Simulation summary

When Al$_{3}$TiRh$_{4}$ [P4/mmm, no. 123] (on the lattice of Mg3TiRh4) is calculated with DFT (r2SCAN), the density of electronic states g(E) within roughly 0.2 eV on either side of the Fermi level is 0.559 states/eV per atom. We ran DFT (r2SCAN) on In$_{2}$GaN$_{2}$As [P3m1, no. 156] (+3% shear strain between [1-100] and [11-20]) and found that its mean nearest-neighbour (NN) spacing is 2.131 Å, its shortest In–X distance (X in the first shell) is 2.168 Å and its maximum first-shell bond length around indium is 2.236 Å. We ran PET-MAD-S 1.6 (machine-learned potential) on GaAl$_{3}$N$_{3}$Sb [Cm, no. 8] (remark: without LO-TO splitting) and found that its highest optical phonon frequency at Γ is 872 cm^-1. We ran DFT (r2SCAN) on Al$_{5}$PAs$_{2}$Sb$_{2}$ [Imm2, no. 44] and found that its direction-averaged hole mass m$_{h}$ (harmonic mean) is 0.256 m_e. When Nb2PtNi [I4/mmm] is calculated with DFT (r2SCAN), the electron-phonon resistivity at 300 K is 13.0 uOhm cm. When ScCo2ZnGe2 [P-3m1] is calculated with DFT (r2SCAN), the lattice constant a is 3.972 Å, the unit cell dimension c is 6.273 Å, the density ρ is 7.237 g cm⁻³ and the mean nearest-neighbour (NN) spacing is 2.462 Å. We ran optPBE-vdW on Pt$_{2}$Pd$_{2}$Cd [Immm, no. 71] and found that its volume is 16.4 Å3/atom. When CaHfN2 [P4/nmm] is calculated with DFT (PBEsol), the computed band-gap energy is 1.67 eV. When GaAlP2 [C2/m] (at 0.5 GPa) is calculated with DFT (r2SCAN), the wavenumber of the lowest-lying optical phonon at the Brillouin zone centre (negative if imaginary) is 79.42 cm^-1. When Nb2CN [I41/amd] is calculated with PBEsol+DMFT, the largest lasting magnetic moment of any d shell in the paramagnetic regime is 0.058 Bohr magnetons, the largest instantaneous d-shell moment m$_{inst}$ is 1.629 Bohr magnetons and the quasiparticle mass renormalization is 1.083. We ran DFT (PBEsol) on Pb7S2Se2Te3 [C2/m] and found that its E$_{f}$ is -0.46 eV per atom. We ran PET-OMAD-S (machine-learned potential) on Li$_{2}$InBiTe$_{4}$ [P2/m, no. 10] and found that its wavenumber of the lowest-lying optical phonon at the Brillouin zone centre (negative if imaginary) is 32.20 cm^-1. We ran DFT (r2SCAN) on FrNiH [Cmcm, no. 63] and found that its lattice constant a is 6.255 Å, its cell parameter along the b axis is 9.884 Å, its unit cell dimension c is 4.729 Å, its density ρ is 6.424 g cm⁻³ and its mean nearest-neighbour (NN) spacing is 2.126 Å. We ran hybrid DFT (HSE06) on La$_{3}$RuZn$_{2}$ [P4/mmm, no. 123] (-0.8% biaxial strain in the (001) plane) and found that its density of electronic states g(E) within roughly 0.2 eV on either side of the Fermi level is 0.863 states/eV per atom, its strain energy E$_{s}$ is 0.562 meV atom⁻¹ and its average in-plane stress (tensile positive) is -0.636 GPa. We ran r2SCAN+D3(BJ) on ZrS$_{2}$ [R$\bar{3}$m, no. 166] (-2% biaxial strain in the (0001) plane) and found that its out-of-plane strain normal to (0001) is 0.990 %. When half-Heusler HfPtGe is calculated with hybrid DFT (HSE06), the computed band-gap energy is 1.50 eV. We ran hybrid DFT (HSE06) on ZnCdSn$_{2}$P$_{2}$As$_{2}$ [C2, no. 5] (+3% uniaxial strain along [001], other dimensions held) and found that its computed direct band gap is 0.712 eV, its strain energy E$_{s}$ is 6.342 meV atom⁻¹ and its uniaxial stress σ (positive in tension) is 2.629 GPa. We ran PET-OMat-S (machine-learned potential) on HfPtNiIn [F$\bar{4}$3m, no. 216] and found that its E$_{f}$ is -0.62 eV per atom. When InAl$_{6}$Sb$_{3}$As$_{4}$ [C2/m, no. 12] (at 4 GPa) is calculated with DFT (LDA), the volume is 19.5 Å3/atom. When Hf$_{4}$PtZn [Cmmm, no. 65] is calculated with MACE-MPA-0 (machine-learned potential), the volume is 19.6 Å3/atom. When InGa$_{2}$P$_{2}$As [Cm, no. 8] is calculated with DFT (r2SCAN), the computed direct band gap is 1.306 eV. When Nb$_{3}$Zn$_{2}$In [P4/mmm, no. 123] is calculated with hybrid DFT (HSE06), the K$_{0}$ is 149 GPa. We ran DFT (PBEsol) on brownmillerite Ba$_{2}$In$_{2}$O$_{5}$ (+1.2% uniaxial strain along [100]) (remark: doubtful) and found that its one-third of the trace of the high-frequency dielectric tensor is 4.678 and its static refractive index n(0) averaged over directions is 2.163. When V2SiO5 [I41/amd] (-1.5% uniaxial strain along [001]) is calculated with hybrid DFT (HSE06), the computed band-gap energy is 2.28 eV.